Computed values

S1 Se3 Sn3 Te2 (P3m1), cell parameters taken from Zr$_{3}$SSe$_{3}$Te$_{2}$ / rVV10 (remark: without LO-TO splitting) / highest phonon wavenumber at q = 0 (without LO–TO splitting): 278 cm-1